Calculated properties

Compound	Symmetry	System	Functional	Result
Ni2SbTe3	C2/m, No. 12	-	r2SCAN meta-GGA	nickel 3d density of states at the Fermi energy per eV per nickel atom 0.52; antimony 5s density of states at the Fermi energy per eV per antimony atom 0.041; antimony 5p density of states at the Fermi energy per eV per antimony atom 0.71; tellurium 5s density of states at the Fermi energy per eV per tellurium atom 0.035; tellurium 5p density of states at the Fermi energy per eV per tellurium atom 0.50
K2Y2NpSe6	C2/m, No. 12	-	r²SCAN+rVV10 shifted to the HSE06 gap	index of refraction at 589 nm for light polarized perpendicular to the ab-plane 2.20; refractive index for 589 nm light polarised parallel to the a-axis 2.46; refractive index at 589 nm for light polarized along b 2.46
Rb4As2Se5	Cm, No. 8	-	r²SCAN+rVV10	⟨V_Bader⟩(Rb) 29.2 Å³; ⟨V_Bader⟩(As) 28.9 Å³; ⟨V_Bader⟩(Se) 41.8 Å³
CaMg5Sb4	P-3m1, No. 164	121Sb Mössbauer spectrum	r²SCAN+rVV10	⟨δ⟩ relative to InSb 1.45 mm/s
Ba2ZnSn	P21/m, No. 11	-	r2SCAN meta-GGA	number of 5p electrons per tin atom in filled states 4.3; occupied Sn 5p band centre relative to E_F -1.38 eV
ordered Sr0.5Ca0.5Ag	P4/mmm, No. 123	-	r2SCAN meta-GGA	magnitude of the Ca quadrupole coupling constant 0.503 MHz; highest pure quadrupole resonance frequency of calcium 0.108 MHz; silver electric field gradient (V_zz) -2.88 ×10²¹ V/m²; silver electric field gradient (EFG) asymmetry parameter 1
Ag5Au2Ge	Pbam, No. 55	-	r2SCAN meta-GGA	R at λ = 450 nm 68 %; R at λ = 550 nm 74 %; R at λ = 633 nm 75 %; R at λ = 650 nm 76 %
Cs2RbBAs2	C2/c, No. 15	-	r²SCAN+rVV10	m_e* 0.61 m_0